We ran r2SCAN+rVV10 on a surface Hf atom (bonded to 3 O and 3 F, and to N of the adsorbate; 2.2 Å below the adsorbate-free surface's top heavy atom) beside intact adsorbed aniline on fluorinated monoclinic HfO2(-111) surface (18.3 F/nm²) (adsorption density 0.76 nm⁻²) (remark: the surface is metastable, as it has a lower form; a bond of the surface opens) and found that its d_min(Hf–O) is 1.96 Å, its length of the longest hafnium–oxygen bond is 2.13 Å, its d_min(Hf–F) is 2.04 Å, its length of the longest hafnium–fluorine bond is 2.21 Å and its Hf–N(ads) bond length is 2.36 Å.
We ran rev-vdW-DF2//r2SCAN+rVV10 on Ru(EtCp)2 adsorbed on a free sheet of graphene (non-dissociative adsorption, θ = 0.77 nm⁻²) (remark: not checked against measurements) and found that its E_slab+ads − E_slab − E_ads,free is -0.63 eV.
When Fe grown pseudomorphically on Co(0001) (3 ML) is calculated with r2SCAN+rVV10, the WF is 5.34 eV, the d_min(first layer–Co_sub) is 2.49 Å, the QTAIM (Bader) charge per atom of the first layer is 0.06 e, the magnitude of the Hirshfeld spin moment per top-layer atom is 2.80 Bohr magnetons and the top-layer d-band center, εd − EF is -1.04 eV.
When an In atom (neighbours O at 2.03, 2.09, 2.09 and 2.24 Å; nearest metal In at 3.15 Å; 2.23 Å from the defect) at an O vacancy (charge +1; the missing O was bonded to 3 In and 1 Zn; nearest metals In at 2.2 Å, In at 2.2 Å, Zn at 2.7 Å, In at 2.8 Å and Zn at 3.7 Å) in amorphous In-Ga-Zn oxide (In:Ga:Zn = 10:1:1) is calculated with LAK on r2SCAN geometries (remark: a learned potential made the glass; this form is never the stable one in HSE06), the s-channel spin population in the atom's projector augmented-wave sphere is 0.007 electrons, the p-orbital spin population in the atom's PAW sphere is 0.010 electrons and the d-projected spin population within the atomic PAW sphere is 0.007 electrons.
When AlBr3 on the (110) surface of tungsten is calculated with optB88-vdW//rev-vdW-DF2 (remark: the same calculation in rev-vdW-DF2 missed its lab check; a pose with a barely broken bond is lower; some starts fell apart, so it may be short-lived), the chemisorption or physisorption energy (negative if bound) is -2.70 eV and the formation energy relative to Al(s), HBr(g) and H2(g) is -5.96 eV.
When gaseous SiCl(CH3)3 (p = 10 Pa, p(N2) = 100 Pa) is calculated with unimolecular rate theory on PBE0-D3(BJ) (remark: the same calculation in ωB97M-V missed its lab check on main-group rates; faster routes may be missing), the log10(k_tot/s⁻¹) for one-step unimolecular decomposition at 100 °C is -28.3, the log10(k_tot/s⁻¹) for one-step unimolecular decomposition at 200 °C is -19.0, the log10(k_tot/s⁻¹) for one-step unimolecular decomposition at 300 °C is -13.3, the log10(k_tot/s⁻¹) for one-step unimolecular decomposition at 400 °C is -9.2 and the temperature at which the total single-step unimolecular decomposition rate constant reaches 0.01 s⁻¹ is 660 °C.
We ran CCSD(T)//PBE0-D3(BJ) on the gas-phase reaction [MoOCl4]2 → 2 MoOCl4 (remark: not checked against measurements) and found that its ΔH_diss(298 K) is 42.3 kJ mol⁻¹.
When an O atom (bonded to 1 In, 1 Ga and 1 Zn; 3.42 Å from the defect) at interstitial H (charge +1; as a hydroxyl; nearest metals Zn at 2.5 Å, In at 2.6 Å, In at 2.6 Å, In at 2.7 Å and Ga at 2.9 Å) in low-density amorphous structure of InGaZnO4 at 5.53 grams per cubic centimetre is calculated with r2SCAN (remark: not checked against measurements; a learned potential made the glass; without the cell's charged background, about 0.2 eV higher per unit of positive charge; with the core hole its sign may differ), the O 1s XPS binding energy shift (initial-state approximation) referenced to the mean of all O sites in the defect-free film is -0.18 eV and the initial-state ΔBE(O 1s) vs. the same atom without the defect is 0.12 eV.
When the TaC/o-Hf0.5Zr0.5O2/TaC stack in short circuit ((001)-oriented Pca2_1 film, C-terminated (111) electrodes) (8 cation planes thick, ordered alloy, rock-salt TaC strained to fit the film, single domain, polarization counted from cubic fluorite, planes counted from the interface that the polarization points away from) is calculated with r2SCAN+rVV10 (remark: not checked against measurements; an electrode reconstructed; an interface reacted), the mean net Bader charge on the cations of cation layer 1 is 2.57 e, the mean net Bader charge on the cations of cation layer 2 is 2.67 e, the mean net Bader charge on the cations of cation layer 3 is 2.67 e, the mean net Bader charge on the cations of cation layer 4 is 2.67 e, the mean net Bader charge on the cations of cation layer 5 is 2.67 e and the mean net Bader charge on the cations of cation layer 6 is 2.67 e.
When one impact of a neutral 50 eV Ar atom on bare Si(100), with buckled dimers (p(2×2)) (incident at 30° from the normal, on a line that passes 0.40 Å from Si 0.7 Å below the top and 1.33 Å from Si 1.4 Å below the top, slab at 0 K, at the moment of the greatest force on the projectile) is calculated with HSE06 on r2SCAN geometries (remark: not checked against measurements; one trajectory, not a mean), the potential energy relative to the slab at rest and the projectile at infinity is 20.65 eV.
When t-ZrO2:Y (P42/nmc) with 12.5% Y on the cation sublattice and 3.12% charge-compensating V_O on the O sublattice (lattice-matched to the polar phase's (111) plane under 0% biaxial strain, own minimum-energy orientation, cation disorder from a single Zr28Y4O62 SQS) is calculated with PBEsol (remark: not checked against measurements; the tetragonal cell is distorted, and is tetragonal only on average), the calculated bandgap energy (counting any defect levels) is 3.85 eV.
When the gallium monovacancy (V_Ga) in alpha-gallia [R-3c] (q = -3, defect density 1×10²⁰ cm⁻³, RTA at 300 K, without phonon-carrier scattering) is calculated with r2SCAN + T-matrix and Boltzmann transport (remark: this method missed its lab check on dopants that give free carriers; the defect's scattering is probably a little low; the change in the bonds probably reaches beyond the atoms calculated; a lower structure may have been missed; this charge state may not be the stable one), the 50% accumulation frequency of the lattice thermal conductivity is 2.3 THz and the phonon mean free path Λ corresponding to a normalized cumulative thermal conductivity of 50% is 66 nm.
We ran a mean-field microkinetic model on optB88-vdW//rev-vdW-DF2 (worse than guessing on published processes) on the Ni(iPr-dad)2/SiH3Cl thermal ALD process for NiSi on NiSi(111) with mixed Ni/Si termination (doses: 10 Pa for 2 s then 100 Pa for 10 s, with 5 s purges, iPr-dad: 1,4-diisopropyl-1,4-diazabutadiene) (remark: this model missed its lab check; growth from the precursor alone may be false; the model has no sink for the precursor's carbon, so any that stays limits growth; no growth of NiSi, with solid Si3N4 favoured; that may be false, as this functional puts deposition too far uphill; not yet steady) and found that its net Ni deposition per ALD cycle at 100 °C is 0.00 atoms/nm², its net Si deposition per ALD cycle at 100 °C is 0.0066 atoms/nm², its net Ni deposition per ALD cycle at 200 °C is 0.00 atoms/nm² and its net Si deposition per ALD cycle at 200 °C is 0.00 atoms/nm².
We ran LAK on r2SCAN geometries on an O atom (neighbours Ga at 1.82 Å (which has 4 O), Zn at 1.88 Å (4 O), Zn at 1.93 Å (4 O); 2.53 Å from the defect) at an O vacancy holding two H (charge +1; as two H on metals; the missing O was bonded to 2 Ga and 1 Zn; nearest metals Ga at 2.0 Å, Zn at 2.0 Å, Ga at 2.4 Å, Zn at 3.1 Å and Ga at 3.2 Å) in amorphous Ga-Zn oxide (Ga:Zn = 1:1) (remark: a learned potential made the glass; the structure isn't a minimum in HSE06; this form is never the stable one in HSE06) and found that its oxygen-17 isotropic hyperfine coupling (HFC) is -27.2 MHz, its smallest-magnitude principal value of the ¹⁷O hyperfine tensor is -14.4 MHz, its ¹⁷O hyperfine principal value (intermediate in magnitude) is -14.9 MHz and its ¹⁷O hyperfine coupling Azz (largest-magnitude principal value) is -52.4 MHz.
When a Zn atom (bonded to 4 O; 2.88 Å from the defect) at interstitial H (charge +1; as a hydroxyl; nearest metals Zn at 2.2 Å, Zn at 2.4 Å, Zn at 2.5 Å, Ga at 2.7 Å and Zn at 2.9 Å) in amorphous gallium-zinc oxide (2:1 Ga:Zn) is calculated with r2SCAN (remark: not checked against measurements; a learned potential made the glass; without the cell's charged background, about 0.2 eV higher per unit of positive charge; with the core hole its sign may differ), the Zn 1s XPS binding energy shift (initial-state approximation) referenced to the mean of all Zn sites in the defect-free film is 0.04 eV and the initial-state ΔBE(Zn 1s) vs. the same atom without the defect is 0.29 eV.
When an O atom (neighbours Ga at 1.82 Å (which has 4 O), In at 2.06 Å (5 O), In at 2.22 Å (6 O)) in amorphous indium-gallium oxide (3:1 In:Ga) (melt-quench model no. 4, without defects, 1 eV smearing, energy calibration from the experimental ZnO peak position) is calculated with r2SCAN with half a core hole (remark: such values missed their lab check; a learned potential made the glass), the E_onset (O K-edge, σ = 0.25 Mb) is 531.71 eV, the O K-edge XAS centroid (528–548 eV) is 538.79 eV, the location of the 1st of 3 maxima in the O K-edge absorption cross-section is 533.9 eV, the energy of the 2nd of 3 maxima in the oxygen K-edge X-ray absorption spectrum is 538.5 eV and the O K-edge absorption peak energy (3rd of 3 peaks) is 541.4 eV.